Simulation summary

crystal	symmetry	theory	reflectance (λ = 450 nm) [%]	reflectance (λ = 550 nm) [%]	reflectance (λ = 633 nm) [%]	reflectance (λ = 650 nm) [%]
Ag4Zn4Al	I4/mmm, No. 139	r²SCAN	72	74	75	76